DFT results

compound	symmetry	system	functional	remark	result
SiC	P63mc	B on Si's site at the Si core of the Frank partial of vacancy type, 4H polytype, Burgers vector 1/4[0001], line along ⟨11-20⟩, fault plane (0001), lowest core structure found, one defect per 12.3 Å of line	r²SCAN	-	shortest interatomic distance from B in the bulk crystal (charge state -1) 1.76 Å; Löwdin partial charge of B in the bulk for the -1 charge state 0.10 e
3-atom Sn cluster on the Ir(111) surface	-	lowest heaped or upright form	r2SCAN+rVV10	-	minimum Sn-Sn interatomic distance in the cluster 2.88 Å; shortest distance to a surface Ir atom 2.64 Å; cluster net charge from Bader analysis 1.20 e; net Hirshfeld spin moment of the cluster 0.6 μB; adhesion energy of the cluster to the support, without cluster relaxation energy (positive = attractive) 7.15 eV
hydroxylated α-cristobalite SiO₂(101) (single silanols, 4.9 OH/nm²)	-	band of the C-C stretch of CH bonded to two C and Hf (mixed with the bend of CH bonded to two C and Hf; C-C stretch of CH3 bonded to C; the highest in wavenumber of 3 such; 2 modes per cell) at the reacting site after the step O-H* + Hf(MeCp)2Me(OMe) → O-Hf(MeCp)2(OMe)* + CH4, 1.6 nm² cell	PBEsol	such values missed their lab check in r2SCAN+rVV10; another conformer than in r2SCAN+rVV10; the product may have lower forms	intensity-weighted average harmonic wavenumber 1499 cm-1
the reaction CHNH2* → CHNH* + H* on Al/Cu-terminated θ-CuAl2(101)	-	-	RPBE//rev-vdW-DF2	not checked against measurements	reaction energy at infinite separation of the adsorbed species -0.15 eV
slab model of the orthorhombic Pca21 Hf₀.₅Zr₀.₅O₂ (100) surface (free-standing, 6 cation layers)	-	polar axis c, Hf and Zr in alternate planes, 1×2 cell, bare, doped with 1 Ca for Hf and 1 O vacancy per 51 Å² cell, dopants in the outermost cation layer at the face with the lower vacuum level before doping	r2SCAN+rVV10	not checked against measurements	mean bond-vector displacement upon doping in cation plane 1, counted from the undoped film's higher-vacuum-level face 0.01 Å; mean bond-vector displacement upon doping in cation plane 2, counted from the undoped film's higher-vacuum-level face 0.02 Å; mean bond-vector displacement upon doping in cation plane 3, counted from the undoped film's higher-vacuum-level face 0.04 Å; mean bond-vector displacement upon doping in cation plane 4, counted from the undoped film's higher-vacuum-level face 0.12 Å; mean bond-vector displacement upon doping in cation plane 5, counted from the undoped film's higher-vacuum-level face 0.38 Å; mean bond-vector displacement upon doping in cation plane 6, counted from the undoped film's higher-vacuum-level face 0.77 Å
scandium and vanadium co-doped tetragonal-phase ZrO₂ (P42/nmc), at 9.38% and 9.38% of cation sites, respectively	-	stress-free, one quasi-random Zr26Sc3V3O64 cell	r²SCAN	the same calculation in r2SCAN+rVV10 missed its lab check	ΔE vs. Pca2_1 -31.1 meV per formula unit
zinc-blende Ge₀.₅Si₀.₅	F4̄3m	interstitial Pt atom, ordered model, neutral, 1e20 defects/cm³	PBEsol (partly with r2SCAN force constants) + T-matrix and Boltzmann transport	the same calculation in r2SCAN missed its lab check; from a small supercell, whose images affect the defect strongly; the real, disordered material conducts heat much less well; rough, as an atom is too loosely held to be harmonic	avg. phonon-defect scattering rate (ΔIFC only, f = 0.5 THz) 0.0087 ns⁻¹; avg. phonon-defect scattering rate (ΔIFC only, f = 1 THz) 0.16 ns⁻¹; avg. phonon-defect scattering rate (ΔIFC only, f = 1.5 THz) 1.4 ns⁻¹; avg. phonon-defect scattering rate (ΔIFC only, f = 2 THz) 55 ns⁻¹; avg. phonon-defect scattering rate (ΔIFC only, f = 3 THz) 89 ns⁻¹; avg. phonon-defect scattering rate (ΔIFC only, f = 4 THz) 100 ns⁻¹
second intermediate in the aqueous cleavage of the Si-O bond of Si(OH)3-OGe(OH)3 (a cluster model of SiGe's oxide) by HF2⁻ with NH4⁺	-	3 further explicit waters, etchant at 1 mol/L, its parts already together, associative path; at this point: adduct	ωB97M-V/SMD//B3LYP-D4	-	Si-O Wiberg bond order (bond to the leaving group) 0.39; IAO net charge q(Si) of the central atom 1.93 e; IAO charge on the leaving O -0.83 e; bond order (Wiberg) of the new Si–F linkage 0.52
clean NiAl(110) surface	-	ordered monolayer of the phosphonic acid C6H7O3P (R-PO(OH)2 → RPO3H* + ½ H2, R = phenyl), 4.33 molecules per nm², 2 per cell	BEEF-vdW on rev-vdW-DF2 geometries	this kind of calculation missed its lab check; such changes were mostly too negative	work-function modification Δϕ due to the coating -1.94 eV
the reaction W(CH3)Br4* → WBr4* + CH3* on W(110)	-	-	rev-vdW-DF2	this method puts whole depositions too far uphill	reaction energy at infinite separation of the adsorbed species -0.91 eV
solid CrF₃	R-3c	etch reaction CrF3(s) + 2 HNMe2(g) → CrF(NMe2)2(g) + 2 HF(g)	ωB97M-V//r2SCAN+rVV10	only r2SCAN+rVV10 has a lab check's verdict	ΔE_rxn per atom removed (overall reaction) 4.79 eV
Ta_1 on clean GaN(101̄0)	-	-	r2SCAN+rVV10	this method missed its lab check on metal adatoms; one such structure, met by chance	adsorption energy of the atom from vacuum, after it has incorporated into or reconstructed the surface -7.602 eV
bixbyite yttrium oxide	-	interstitial Ca diffusion, path: the lowest for long-range travel, charge +2	r²SCAN	a rival form or path lies close; it may have changed its form; not checked against measurements	migration energy at +2% biaxial strain in the (001) plane for the most favorable orientation 1.188 eV
clean Mo(110)	-	one impact of a neutral 50 eV Ar atom, incident at 55° from the normal, on a line that passes 1.26 Å from Mo at the top and 1.00 Å from Mo at the top, slab at 0 K	r2SCAN molecular dynamics	one trajectory, not a mean	kinetic energy of the reflected argon atom 30.14 eV; percentage of initial kinetic energy retained by the reflected argon 60.3 %; polar emission angle of reflected argon, measured from the target normal 35 deg; lab-frame scattering angle of reflected Ar w.r.t. its incident direction 91 deg
H₃O⁺-mediated Si–N hydrolysis in the SiN_x cluster model SiF₃-NHSiH₃ in aqueous acid	-	3 further explicit waters, etchant at 1 mol/L, associative path	PBE0-D3(BJ)/SMD//B3LYP-D4	this method missed its lab check	Gibbs free energy change from the separated reactants to the product complex at 25 °C -19.8 kJ/mol
am-Ga₂O₃	-	O atom (bonded to 3 Ga at 1.83 to 2.18 Å), defect-free, quenched sample 8	LAK on r2SCAN geometries	such values missed their lab check; a learned potential made the glass	¹⁷O NMR quadrupolar coupling parameter C_Q 5.58 MHz